Calculations on a substitutional Zn impurity at the Ga site (Zn_{Ga}) in α-GaN with r²SCAN with HSE06 band edges (remark: further charges may be stable) yield a number of unpaired spins in charge state 0 of 1 and a number of unpaired spins in charge state -1 of 0.00.

With HSE06 hybrid DFT, we obtain for a substitutional K impurity at the Ba site (K_{Ba}) in Ba₃BO₃P in P6₃/mmc (site 4f at 1/3 2/3 0.6) (remark: further charges may be stable) a trap level Et − Ev (0/-1) of 0.05 eV and a trap depth Ec − Et (0/-1) of 2.22 eV.

With r²SCAN with HSE06 band edges, we obtain for a substitutional Ni impurity at the W site (Ni_{W}) in double perovskite WCaSr₂O₆ in P2₁/c (remark: further charges may be stable) a number of unpaired spins in charge state +1 of 1, a number of unpaired spins in charge state -1 of 1, a number of unpaired spins in charge state -2 of 0.00, a number of unpaired spins in charge state -3 of 1 and a number of unpaired spins in charge state -4 of 2.

With HSE06 hybrid DFT, we obtain for a random alloy of In₃.₅Ga₃.₅Te₁₀ in R32 a computed Eg of 1.72 eV.